## Na2ScSbSe4 (space group P2/m, No. 10), Sn_Sb defect, 1 in 4
rVV10 results
remark: doubtful: it includes the strain energy of another functional's geometry
ΔE_sub: -0.12 eV

## CaMg2Ir (space group Cmcm), Ag substituting for Mg, 1 in 16
DFT (r2SCAN) results
ΔE_sub: 0.61 eV

## PdCuZn2 (space group P4/mmm, No. 123), In_Pd defect, 1 in 8
hybrid DFT (HSE06) results
remark: doubtful
ΔE_sub: 1.99 eV

## Ta4FeP (space group P4/mcc, No. 124), Pt_Fe defect, 1 in 4
MS-PBEl results
remark: doubtful: it includes the strain energy of another functional's geometry
ΔE_sub: -0.94 eV

## Sc2CoAl4Ge2 (space group I4/mmm), Si substituting for Ge, 1 in 8
DFT (r2SCAN) results
ΔE_sub: 0.18 eV

## Y4HfN5 (space group I4/m, No. 87), P_N defect (next to 2 Hf and 4 Y), 1 in 15
r2SCAN+rVV10 results
ΔE_sub: 2.41 eV

## kesterite BeCu2SnSe4, Bi_Sn defect, 1 in 4
hybrid DFT (HSE06) results
remark: doubtful: it includes the strain energy of another functional's geometry
ΔE_sub: 1.44 eV

## Sr4GaSi3 (space group Pmm2, No. 25), Al_Si defect (site 1 of 3), 1 in 12
hybrid DFT (HSE06) results
remark: doubtful: it includes the strain energy of another functional's geometry
ΔE_sub: 0.35 eV

## In2Si2O7 (space group C2/m), Zr substituting for In, 1 in 8
hybrid DFT (HSE06) results
ΔE_sub: -3.27 eV

## 2H-YCuO2 (space group P63/mmc), Na substituting for Cu, 1 in 8
DFT (r2SCAN) results
ΔE_sub: -1.17 eV

## Sn5O6 (space group P21/c, No. 14), F_O defect (site 2 of 3), 1 in 24
hybrid DFT (HSE06) results
remark: doubtful: it includes the strain energy of another functional's geometry
ΔE_sub: 0.38 eV

## BiAs2S4 (space group P1, No. 1), Ge_Bi defect (site 1 of 2), 1 in 4
DFT-PBEsol results
ΔE_sub: 0.65 eV

## Hf2Ti3N4 (space group P-3m1, No. 164), Mn_Ti defect (3-fold site), 1 in 12
r2SCAN+rVV10 results
ΔE_sub: 1.46 eV

## In3Ga4P5As2 (space group R3m, No. 160), Zn_Ga defect (site 3 of 4), 1 in 12
DFT (LDA) results
remark: doubtful: it includes the strain energy of another functional's geometry
ΔE_sub: 0.52 eV

## hexagonal chromium disilicide, Co_Si defect, 1 in 18
MACE-MPA-0 (machine-learned potential) results
ΔE_sub: 0.12 eV

## chalcopyrite cadmium tin arsenide, Li_Cd defect, 1 in 8
hybrid DFT (HSE06) results
remark: doubtful
ΔE_sub: 0.28 eV

## Cd3SSeTe (space group P63mc), P substituting for S, 1 in 6
MACE-MPA-0 (machine-learned potential) results
ΔE_sub: 1.15 eV

## Al8PAs3Sb4 (space group Pm, No. 6), Zn_Al defect (site 7 of 8), 1 in 16
DFT (r2SCAN) results
remark: doubtful
ΔE_sub: 0.63 eV

## Pb4SnS3Se2 (space group Imm2), Ag substituting for Pb (site 4 of 4), 1 in 12
hybrid DFT (HSE06) results
ΔE_sub: 1.31 eV

## wurtzite-stannite CZTS, Nb_Sn defect, 1 in 4
PET-OMat-S (machine-learned potential) results
ΔE_sub: -0.76 eV

## NaUO3 (space group Pnma), N substituting for O (4-fold site), 1 in 24
hybrid DFT (HSE06) results
remark: doubtful: it includes the strain energy of another functional's geometry
ΔE_sub: 5.22 eV

## Ca5NbN4F2 (space group Amm2), Sb substituting for Nb, 1 in 4
DFT-PBEsol results
ΔE_sub: 4.00 eV

## Ba2PtInO6 (space group Fm-3m), N substituting for O, 1 in 24
MACE-MPA-0 (machine-learned potential) results
ΔE_sub: 3.96 eV

## BaCa2Au2 (space group Cmc21, No. 36), La_Ba defect, 1 in 6
DFT (LDA) results
remark: doubtful: it includes the strain energy of another functional's geometry
ΔE_sub: 0.16 eV